formula; space group; functional; density of electronic states g(E) within roughly 0.4 eV on either side of the Fermi level [states/eV per atom]; DOS spin polarization near EF [%]; maximum spin magnetic moment on a single atom [Bohr magnetons]
DyCo2BC; I4mm; HSE12; 0.220; 23.68; 5.096